Computed values

optB88-vdW//rev-vdW-DF2 run on the reaction CH3CH(CH3)OH* → CH3CH(CH3)O* + H* on Rh(111) precovered with 1.9 acac per nm², 1.57 nm² cell, acac: acetylacetonate (remark: the same calculation in rev-vdW-DF2 missed its lab check on clean surfaces' barriers; the barrier may be too high, as the path starts above the reactants' lowest state) finished: intrinsic activation energy of the surface step, from the adsorbed reactant = 1.15 eV
RPBE//rev-vdW-DF2 run on the reaction HF* → F* + H* on Ir(100) finished: intrinsic activation energy of the surface step, from the adsorbed reactant = 0.67 eV, transition-state energy relative to the gas-phase reactant = 0.63 eV
RPBE//rev-vdW-DF2 run on the reaction AlH2* → AlH* + H* on Al/Ru-terminated RuAl(110) finished: intrinsic activation energy of the surface step, from the adsorbed reactant = 0.07 eV
optB88-vdW//rev-vdW-DF2 run on SiBrCH3* fragmentation step giving CH3* + SiBr* on an Mo(110) slab (remark: the same calculation in rev-vdW-DF2 missed its lab check) finished: intrinsic activation energy of the surface step, from the adsorbed reactant = 0.39 eV
r2SCAN+rVV10//rev-vdW-DF2 run on the reaction SiF2I2* → SiFI2* + F* on Co/Si-terminated CoSi2(110) (remark: the same calculation in rev-vdW-DF2 missed its lab check; the path may rise further; only an estimate, as no saddle converged) finished: intrinsic activation energy of the surface step, from the adsorbed reactant = 0.00 eV, transition-state energy relative to the gas-phase reactant = -0.89 eV
rev-vdW-DF2 run on reaction Ru(CH2CHCHCH2)(PhEt)* → Ru(CH2CHCHCH2)* + PhEt* on Ru(10-15) precovered with 5.9 CO per nm², 1.69 nm² cell, PhEt: ethylbenzene (remark: this method missed its lab check on clean surfaces' barriers; an adsorbed state may be short-lived; the saddle is mainly another motion than the bond's breaking) finished: intrinsic activation energy of the surface step, from the adsorbed reactant = 0.05 eV
r2SCAN+rVV10//rev-vdW-DF2 run on AlHI2(ads) → AlI2(ads) + H(ads) on Al-terminated NiAl(100) (remark: the same calculation in rev-vdW-DF2 missed its lab check) finished: intrinsic activation energy of the surface step, from the adsorbed reactant = 0.37 eV, transition-state energy relative to the gas-phase reactant = -2.71 eV
rev-vdW-DF2 run on the reaction CH3C(CH)CH3* → CH3CCH3* + CH* on Mo/Si-terminated tetragonal MoSi2(110) (remark: this method missed its lab check; the barrier may be too low, as DFT didn't follow the whole path) finished: intrinsic activation energy of the surface step, from the adsorbed reactant = 0.66 eV
optB88-vdW//rev-vdW-DF2 run on reaction Ni(EtCp)2* → Ni(EtCp)* + (EtCp)* on Ni/Si-terminated NiSi(111) precovered with 5.2 Cl per nm², 1.54 nm² cell (remark: the same calculation in rev-vdW-DF2 missed its lab check on clean surfaces' barriers; the layer rearranges into a higher form than its reference, and a lower one may exist; the search may have missed a lower arrangement of the layer; a lower path may have been missed; DFT didn't follow the whole path; the saddle is mainly another motion than the bond's breaking) finished: intrinsic activation energy of the surface step, from the adsorbed reactant = 1.12 eV
RPBE//rev-vdW-DF2 run on *SiH3N(CH3)2 decomposition to *N(CH3)2 + *SiH3 over the Si-terminated (10-12) facet of TaSi2 already covered by 7.9 Br adatoms per nm², 1.53 nm² cell (remark: the surface itself rearranges; an adsorbed state may be short-lived; it may split as it lands; the layer has a lower arrangement that the search missed; the saddle has no imaginary mode on a rigid slab; the layer rearranges into a higher form than its reference, and a lower one may exist; may include a further rebuilding of the surface; a lower path, on which other bonds change too, may exist; the reactant is unbound in this method, so this means little) finished: intrinsic activation energy of the surface step, from the adsorbed reactant = 4.95 eV
r2SCAN+rVV10//rev-vdW-DF2 run on SiHCl3* → SiCl3* + H* on NbSi2(10-12), Si-terminated, 3.9 N(CH3)2 nm⁻² precoverage, 1.53 nm² cell (remark: the same calculation in rev-vdW-DF2 missed its lab check on clean surfaces' barriers; the surface itself rearranges; the barrier may be too low, as DFT didn't follow the whole path) finished: intrinsic activation energy of the surface step, from the adsorbed reactant = 1.05 eV, transition-state energy relative to the gas-phase reactant = 0.62 eV
rev-vdW-DF2 run on dissociation of Ni(CH3C(O)CHC(CH2)O)* into Ni* and CH3C(O)CHC(CH2)O* on Al-terminated Ni2Al3(10-11) (remark: this method missed its lab check; the saddle is mainly another motion than the bond's breaking) finished: intrinsic activation energy of the surface step, from the adsorbed reactant = 0.86 eV
optB88-vdW//rev-vdW-DF2 run on the reaction CH3C(CH)(CH2)NH2* → CH3C(C)(CH2)NH2* + H* on Pt(111) (remark: the same calculation in rev-vdW-DF2 missed its lab check) finished: intrinsic activation energy of the surface step, from the adsorbed reactant = 0.85 eV
RPBE//rev-vdW-DF2 run on reaction Al(iPr-amd)(CH3)2* → Al(CH3)2* + iPr-amd* on Al/Cu-terminated η2-CuAl(001) (axes b < c < a), iPr-amd: N,N'-diisopropylacetamidinate (remark: the reactant is unbound in this method, so this means little; the top lies below the separated reactants or products) finished: intrinsic activation energy of the surface step, from the adsorbed reactant = -0.20 eV
rev-vdW-DF2 run on reaction HfCpCl2* → HfCl2* + (Cp)* on Si-terminated HfSi(210) (axes b < c < a) (remark: this method missed its lab check; DFT didn't follow the whole path) finished: intrinsic activation energy of the surface step, from the adsorbed reactant = 1.42 eV
RPBE//rev-vdW-DF2 run on Si3H8* scission to SiH3SiH2SiH2* + H* over Ni-terminated δ-phase Ni2Si (100) (lattice axes b < a < c) carrying 5.7 preadsorbed CO per nm², 1.05 nm² cell (remark: the layer rearranges into a higher form than its reference, and a lower one may exist; it may split as it lands) finished: intrinsic activation energy of the surface step, from the adsorbed reactant = 0.15 eV